Simulation summary

compound	symmetry	system	theory	remark	γ_surf [J/m^2]
AgCoAs₄	P2₁/c, monoclinic	(010) surface, 12.0 Å thick	DFT (PBEsol)	doubtful: it includes the strain energy of another functional's geometry	0.63